{"formula": "ordered zinc-blende GeSi", "case": "Hf_i migration, +1 charge state, unpaired electrons: 3", "xc": "RPA+ on r2SCAN's orbitals", "remark": "If the spin changes on the way, to 1 unpaired electrons, the barrier in r2SCAN could be as low as 1.88 eV; If the spin changes on the way, to 1 unpaired electrons, the barrier in HSE06 could be as low as 1.95 eV", "3D migration barrier [eV]": 2.22}